First-principles data

With HSE06 ΔSCF on r²SCAN+rVV10 geometries, we obtain for a Cl atom (bonded to 2 Zn of the surface) of reacted SiHCl3 (split into Cl2HSi (on O) and Cl (on Zn)) on fluorinated wurtzite ZnO(101̄0) with 11.9 F per nm² (at a coverage of 0.75/nm²) (remark: not checked against measurements; the surface is metastable, as it has a lower form; other products may be lower) a Cl 2p3/2 binding energy shift relative to Cl bonded to Si in gas-phase SiHCl₃ of -0.84 eV.
Calculations on a Cl atom (in AlCl2; bonded to Al; accepting 2 H bonds from O) of the adsorbed product of the step O-H* + AlCl3 → O-AlCl2* + HCl on a-HfO₂ with OH coverage of 6.7 nm⁻² (at a coverage of 0.84/nm²) with HSE06 ΔSCF on r²SCAN+rVV10 geometries (remark: not checked against measurements; one small patch, and a learned potential made the glass; the product may have lower forms) yield a Cl 2p3/2 binding energy shift relative to Cl bonded to Al in gas-phase AlCl₃ of -2.81 eV.
Calculations on a Cl atom (bonded to Nb; Cl-Nb 2.33 Å; one of 4 alike) of intact adsorbed NbCl5 on OH- and H-passivated Si(100)-2×1 (one of each per dimer, OH lining one side of the row and H the other) (at a coverage of 0.85/nm²) with r²SCAN ΔSCF on r²SCAN+rVV10 geometries (remark: not checked against measurements; the surface is metastable, as it has a lower form; less sure, as electrons probably drifted into a level that the hole pulls down) yield a Cl 2p3/2 core-level shift vs. the mean of the 5 Cl atoms bonded to Nb in gas-phase NbCl₅ of -2.49 eV and a ΔEFS(Cl 2p3/2) relative to the mean over 5 Cl atoms bonded to Nb in gaseous NbCl₅ of -1.42 eV.
With PBEsol ΔSCF on r²SCAN+rVV10 geometries, we obtain for a Cl atom (bonded to Cl, and to O and Zr of the surface) of intact adsorbed Cl2 on surface-hydroxylated m-ZrO₂(1̄11) (4.5 OH_br/nm²) (at a coverage of 0.75/nm²) (remark: not checked against measurements; at best metastable, as a reacted form is lower; a bond of the surface opens; less sure, as electrons probably drifted into a level that the hole pulls down) a Cl 2p3/2 core-level shift with respect to Cl bound to another Cl in gaseous Cl₂ of -2.83 eV.
With RPBE ΔSCF on r²SCAN+rVV10 geometries, we obtain for a Cl atom (in Cl3OW; bonded to W, and to Ir of the surface; one of 3 alike) of reacted WOCl4 (split into Cl3OW (on Ir and O) and Cl (on Ir)) on Ir(111), with a quarter layer of O in fcc hollows (2×2) (coverage 0.98 per nm²) (remark: not checked against measurements; other products may be lower) a Cl 2p3/2 binding energy shift relative to Cl bonded to W in gas-phase WOCl₄ (work function of the adsorbate-free surface added) of -1.67 eV.
With PBEsol ΔSCF on r²SCAN+rVV10 geometries, we obtain for a Cl atom (in AlCl2; bonded to Al, and to Ga of the surface) of reacted AlCl3 (split into AlCl2 (on Ga and O) and Cl (on Ga)) on clean β-Ga₂O₃(010) surface (at a coverage of 0.73/nm²) (remark: not checked against measurements; the surface is metastable, as it has a lower form; other products may be lower) a Cl 2p3/2 binding energy shift relative to Cl bonded to Al in gas-phase AlCl₃ of -0.53 eV.
Calculations on a Cl atom (bonded to W, and to Rh of the surface; one of 2 alike) of intact adsorbed WCl6 on Rh(111) (clean surface) (at a coverage of 1.01/nm²) with RPBE ΔSCF on r²SCAN+rVV10 geometries (remark: not checked against measurements; at best metastable, as a reacted form is lower) yield a Cl 2p3/2 binding energy shift relative to Cl bonded to W in gas-phase WCl₆ (work function of the adsorbate-free surface added) of -2.03 eV.
Calculations on a Cl atom (in Cl2HOV; bonded to V; one of 2 alike) of the adsorbed product of the step O-VCl3* + H2O + H2O → O-VCl2(OH)* + HCl + H2O (earlier: VCl4 binds at O-H and loses Cl as HCl) on OH-terminated α-cristobalite SiO₂(101) bearing 4.9 single Si–OH groups per square nanometer (at a coverage of 0.61/nm²) with r²SCAN ΔSCF on r²SCAN+rVV10 geometries (remark: not checked against measurements; the product may have lower forms) yield a Cl 2p3/2 binding energy shift relative to Cl bonded to H in gas-phase HCl of -2.91 eV, an initial-state contribution to the Cl 2p3/2 core-level shift relative to Cl bonded to H in gas-phase HCl of -0.58 eV and a Cl 2p3/2 BE shift due to final-state effects, referenced to Cl bound to H in HCl vapor of -2.33 eV.
Calculations on a Cl atom (bonded to Ta; Cl-Ta 2.43 Å) of intact adsorbed TaCl5 on bare Al(111) (coverage 0.91 per nm²) with RPBE ΔSCF on r²SCAN+rVV10 geometries (remark: not checked against measurements) yield a ΔEB(Cl 2p3/2) + Φ(adsorbate-free surface), relative to the average over 5 Cl bonded to Ta in gaseous TaCl₅ of -3.67 eV.
Calculations on a Cl atom (bonded to Nb; Cl-Nb 2.37 Å) of intact adsorbed NbCl5 on bare α-Al₂O₃ (0001) substrate (at a coverage of 0.73/nm²) with HSE06 ΔSCF on r²SCAN+rVV10 geometries (remark: not checked against measurements; at best metastable, as a reacted form is lower; less sure, as electrons probably drifted into a level that the hole pulls down) yield a Cl 2p3/2 core-level shift vs. the mean of the 5 Cl atoms bonded to Nb in gas-phase NbCl₅ of -2.46 eV.